Compound & Space group & Functional & Average atomic basin volume of palladium from Bader analysis [Å³] & Average atomic basin volume of platinum from Bader analysis [Å³] & Average atomic basin volume of gallium from Bader analysis [Å³] \\
\hline
tetragonal GaPtPd$_{2}$ & P4/mbm, tetragonal & r²SCAN & 15.0 & 18.3 & 10.8 \\